DFT results

compound  system  theory  remark  surface stress f along the 5.04 Å cell axis (f > 0 for tension) [N/m]  surface stress perpendicular to the 5.04 Å cell edge (tensile positive) [N/m]  surface shear stress magnitude along the 5.04 Å cell vector [N/m]
polar o-phase (Pca21) HfO2 (110) film with 5 layers of metal ions and vacuum on both sides  c as the polar axis, unpassivated  r²SCAN+rVV10  not checked against measurements  -1.83  3.76  0.78